formula  space group  expt.  functional  result
SrZn  Pnma, #62  -  r2SCAN  calculated band-gap energy 0.0 eV
CsNiCrF6  F-43m, #216  -  PBE  mass density 4.39 g/cm3; E_coh per atom 4.11 eV/atom
dicesium cerium hexachloride  Fm-3m, #225  Cs2CeCl6 (phase not stated): formation enthalpy -1974.1 kJ/mol (298 K)  r2SCAN+U  enthalpy of formation -2.3 eV/atom
BaFeNiSb2  I-4m2, #119  -  r2SCAN  maximum on-site magnetic moment 2.81 Bohr magnetons; saturation magnetisation μ_0M_s 0.00 T; modulus of the electron spin polarization P(E_F) 0.0 %; min(E_non-FM) − E_FM -144 meV per magnetic atom